Calculated properties

Q: What does r²SCAN give for cleavage through a sheet of interstitial C in the (111) plane of Al (Fm-3m) (3.63 C per nm² or 1 per 4 primitive cells of the plane, neutral cell, cut between atomic planes 2.30 Å apart)?
A: The decohesion energy without relaxation at a separation of 0.25 Å beyond the equilibrium interplanar spacing is 0.148 J m⁻², the decohesion energy without relaxation at a separation of 0.45 Å beyond the equilibrium interplanar spacing is 0.409 J m⁻², the decohesion energy without relaxation at a separation of 0.55 Å beyond the equilibrium interplanar spacing is 0.555 J m⁻², the decohesion energy without relaxation at a separation of 0.65 Å beyond the equilibrium interplanar spacing is 0.702 J m⁻², the decohesion energy without relaxation at a separation of 0.9 Å beyond the equilibrium interplanar spacing is 1.049 J m⁻² and the decohesion energy without relaxation at a separation of 1.4 Å beyond the equilibrium interplanar spacing is 1.571 J m⁻².

Q: What does PBEsol ΔSCF on r2SCAN geometries give for H<sub>i</sub> in cubic Y<sub>2</sub>O<sub>3</sub> (Ia-3) (charge +1, atom: Y with 6 O at 2.17 to 2.68 Å, 3.7 Å from the defect) (remark: such values missed their lab check, which had only other elements)?
A: The Y 3d BE shift referenced to the same crystallographic site in the pristine host is 0.52 eV and the Y 3d BE shift referenced to the mean over Y sites in the pristine host is 0.49 eV.

Q: What does transition-state theory on ωB97M-V//r2SCAN+rVV10 give for 3-hexyne adsorbed on Si(100)-(2×1), with one H on each dimer atom (1.18 nm² cell, gas at 10 Pa) (remark: not checked against measurements)?
A: The log10 of the equilibrium fractional coverage by the intact molecule at 250 °C, ignoring reactions is -8.6.

Task: estimate the optB88-vdW on rev-vdW-DF2 geometries result for an ordered monolayer of the carboxylic acid C7H6O2 (R-COOH → RCOO* + ½ H2, R = phenyl) on bare Cu(111) substrate (Γ = 4.55 molecules nm⁻², 2/cell) (remark: this kind of calculation missed its lab check; such changes were mostly too negative; noisy by about 0.05 eV).
Answer: work function change upon coating -1.35 eV

Q: What does LAK on r2SCAN geometries give for an In atom (bonded to 5 O at 2.09 to 2.19 Å) in underdense amorphous InGaZnO<sub>4</sub> of density 5.53 g/cm³ (quenched, defect-free, sample ID 3) (remark: such values missed their lab check, which had only other elements; a learned potential made the glass)?
A: The C_Q(¹¹⁵In) is -137 MHz.

Q: What does a collision-limit estimate on r2SCAN-D4//PBE0-D3(BJ) with Lindemann falloff give for the gas-phase reaction CH3CH2CH2CH3 → 2 C2H5 (remark: not checked against measurements)?
A: The common logarithm of an upper bound to k in s⁻¹ at 300 °C, N<sub>2</sub> bath gas at 100 Pa is -9.0.

Q: What does r2SCAN-D4//ωB97X-D3(BJ) give for gaseous Si(SiMe3)F2 (name: difluoro(trimethylsilyl)silicon)?
A: The ionization energy (adiabatic) is 6.86 eV.

Q: What does scalar-relativistic r2SCAN give for the yttrium–osmium neutral-atom pair in isolation (lowest state found, φ defined by V(r) = (Z_1Z_2e²/4πε_0r)φ(r)) (remark: not checked against measurements; lacks spin-orbit coupling, which matters here)?
A: The screening function at an interatomic distance of 1.1 Å is 0.00349, the screening function at an interatomic distance of 1.2 Å is 0.00229, the screening function at an interatomic distance of 1.3 Å is 0.00146, the screening function at an interatomic distance of 1.4 Å is 0.000886, the screening function at an interatomic distance of 1.5 Å is 0.000490 and the screening function at an interatomic distance of 1.6 Å is 0.000223.

Task: estimate the r2SCAN+rVV10//rev-vdW-DF2 result for the reaction Rh(C2H4)2(Cp)* → Rh(cyclo[CCHCHCHCH])(C2H4)2* + H* on Rh(111) precovered with 1.9 (Cp) per nm² (1.57 nm² cell) (remark: the same calculation in rev-vdW-DF2 missed its lab check on clean surfaces' barriers; any barrier to entering the layer is left out; the slab's lower magnetic state isn't used).
Answer: energy of the activated complex relative to the reactant in the gas phase -0.91 eV

Task: estimate the optB88-vdW//r2SCAN+rVV10 result for the reaction N-H* + Ta(NtBu)(NMe2)3 → N-Ta(NtBu)(NMe2)2* + HNMe2 (Ta(NtBu)(NMe2)3 = (tert-butylimido)tris(dimethylamido)tantalum) on NH<sub>2</sub>/NH-terminated amorphous Si<sub>3</sub>N<sub>4</sub> (4.3 NH<sub>2</sub>/nm², 4.3 NH/nm²) (surface cell area 1.16 nm²) (remark: not checked against measurements; its edge-sharing tetrahedra may be unusually reactive; one patch of a glass that a learned potential made; the slab has a lower form).
Answer: energy of the adsorbed products relative to the separated reactants -1.60 eV, overall reaction energy, separated reactants to separated products -0.96 eV and desorption energy of the gaseous by-product 0.63 eV

Task: estimate the ωB97X-D3(BJ) result for gaseous MoCl5.
Answer: μ<sub>tot</sub> 1.23 D

Task: estimate the transition-state theory on r2SCAN+rVV10 result for the reaction O-H* + MoO2Cl2 → O-MoOCl2(OH)* on a-TiO<sub>2</sub> slab with 4.1 surface OH per nm² (lateral cell area 1.46 nm², under 10 Pa of gas) (remark: this method missed its lab check on sticking probabilities; a lower path may exist; one patch of a glass that a learned potential made; the product can fall back, so it assumes a further step that takes 1 s; with estimated vibrations).
Answer: log10 of net reaction events per site per second at 150 °C, disregarding competing reactions -1.4, log10 of net reaction events per site per second at 250 °C, disregarding competing reactions -2.1, log10 of net reaction events per site per second at 350 °C, disregarding competing reactions -4.0 and log10 of net reaction events per site per second at 450 °C, disregarding competing reactions -5.4

Q: What does CCSD(T)//ωB97X-D3(BJ) give for the electron-impact fragmentation of Ga(NH<sub>2</sub>)<sub>2</sub> gas into the positive ion Ga(NH<sub>2</sub>)⁺ and the negative ion NH<sub>2</sub>⁻ (remark: not checked against measurements)?
A: The thermochemical threshold at 0 K is 9.50 eV.

Task: estimate the r2SCAN + a Boltzmann size-effect model result for tetragonal AgPd<sub>5</sub>P (P4/mmm) (monocrystalline with (110) top facet, current flow along [1-10], zero surface specularity) (remark: not checked against measurements; its bulk resistivity comes from a calculation that missed its lab check).
Answer: electrical resistivity at T = 295 K for a square cross-section interconnect line with 5 nm width 36.1 μΩ-cm, electrical resistivity at T = 295 K for a square cross-section interconnect line with 10 nm width 22.6 μΩ-cm and electrical resistivity at T = 295 K for a square cross-section interconnect line with 20 nm width 15.6 μΩ-cm

Task: estimate the scalar-relativistic PBE0 result for the argon–tellurium neutral-atom pair in isolation (lowest electronic state found, head-on collision, vs. center-of-mass energy) (remark: not checked against measurements).
Answer: distance of closest approach at 1 eV 2.555 Å, distance of closest approach at 3 eV 2.067 Å, distance of closest approach at 10 eV 1.732 Å, distance of closest approach at 30 eV 1.452 Å, distance of closest approach at 100 eV 1.141 Å and distance of closest approach at 300 eV 0.852 Å

Task: estimate the r2SCAN+rVV10 result for AlN (wurtzite), Mg content 12.5% and W content 4.17% of cation sites (cell and ions relaxed to zero stress, single Al<sub>40</sub>Mg<sub>6</sub>W<sub>2</sub>N<sub>48</sub> SQS cell).
Answer: mean BEC of Al perpendicular to c 2.58 e, average Born effective charge of Al, ∥ c 2.73 e, mean BEC of Mg perpendicular to c 1.83 e, average Born effective charge of Mg, ∥ c 2.06 e, mean BEC of W perpendicular to c 3.33 e and average Born effective charge of W, ∥ c 4.40 e